First-principles data

orthorhombic Ge2 Hf1 Si2 Ti3 [Fmmm, No. 69]
functional: PBE
formation energy: -0.46 eV/atom

monoclinic Cd1 In2 Mg2 O8 Si1 [Cm, No. 8]
functional: SevenNet-0 (machine-learned potential)
formation energy: -2.04 eV/atom

monoclinic Hf2 S3 Se3 Zr1 [Cm, No. 8], sheet, 1 monolayer
functional: PBE+D3(BJ)
formation energy: -1.41 eV/atom

gamma-brass Ir2Zn11
functional: LAK
remark: doubtful: it includes the strain energy of another functional's geometry
formation energy: -0.22 eV/atom

trigonal Cu1 Fe3 Y6 [P-3, No. 147]
functional: MACE-MPA-0 (machine-learned potential)
formation energy: 0.09 eV/atom

tetragonal Cu1 Ru2 Ti1 [P4/mmm, No. 123]
functional: SevenNet-l3i5 (machine-learned potential)
formation energy: -0.32 eV/atom

orthorhombic Pd1 S1 Se1 [Pca21, No. 29]
functional: LDA
remark: doubtful: it includes the strain energy of another functional's geometry
formation energy: -0.33 eV/atom

LaSc2S3 [Immm]
functional: PBE
formation energy: -1.95 eV/atom

tetragonal N3 Sc2 Y1 [I4/mmm, No. 139]
functional: PBEsol
formation energy: -1.96 eV/atom

monoclinic Ca2 O8 Ti3 [C2/m, No. 12]
functional: r²SCAN
remark: doubtful: it includes the strain energy of another functional's geometry
formation energy: -3.42 eV/atom

hexagonal B1 C1 Sc1 [P63/mmc, No. 194]
functional: PET-OMat-S (machine-learned potential)
formation energy: -0.63 eV/atom

orthorhombic Mo1 Si8 Ti2 V1 [C222, No. 21]
functional: PET-OMat-S (machine-learned potential)
formation energy: -0.52 eV/atom

orthorhombic O2 Ti1 [Pnma, No. 62]
functional: LAK
remark: doubtful: it includes the strain energy of another functional's geometry
formation energy: -3.34 eV/atom
observed: O2 Ti1 (phase not stated): formation enthalpy = -945.4 kJ/mol

PtPd5Si3 [Amm2]
functional: PBE
formation energy: -0.70 eV/atom

hexagonal Ba1 Cu1 P1 [P63/mmc, No. 194]
functional: PW91
remark: doubtful: it includes the strain energy of another functional's geometry
formation energy: -0.83 eV/atom

rhombohedral Al1 Ga1 O6 Sc2 [R3, No. 146]
functional: SevenNet-0 (machine-learned potential)
formation energy: -2.98 eV/atom

Pt1 Se8 Sn1 Zr2, sheet
functional: LDA
formation energy: -0.71 eV/atom

Pb6SSe5 [P2/m]
functional: SevenNet-0 (machine-learned potential)
formation energy: -0.57 eV/atom

cubic ordered AlSb0.75As0.25 [P-43m, No. 215]
functional: PBE
formation energy: -0.23 eV/atom

orthorhombic O6 Pb1 Sr1 Ti1 Zr1 [Pmm2, No. 25]
functional: MACE-MPA-0+D3(BJ) (machine-learned potential)
formation energy: -2.99 eV/atom

monoclinic ordered Bi4Te2.5Se0.5 [P2/m, No. 10]
functional: PBE+D3(BJ)
formation energy: -0.19 eV/atom

monoclinic Bi1 Sb2 Sc1 Te6 [Cm, No. 8]
functional: PET-OMAD-S+D3(BJ) (machine-learned potential)
formation energy: -0.40 eV/atom

orthorhombic NiGe
functional: LDA
remark: doubtful: it includes the strain energy of another functional's geometry
formation energy: -0.32 eV/atom

BaThTe4 [C2/m]
functional: r²SCAN
formation energy: -1.49 eV/atom